First-principles data

Q: What does LDA give for monoclinic HfTi₄Mn (C2/m, No. 12) (-2.4% biaxial strain in the (001) plane)?
A: The mean density of states in a window of roughly ±0.2 eV centred on EF is 0.902 states/eV per atom.

Q: What does PET-OMat-S (machine-learned potential) give for HfTiPd2W2 (Imm2) (+0.75% uniaxial strain along [010])?
A: The minimum optical phonon frequency ω_min at the Γ point (imaginary modes negative) is -29.85 1/cm.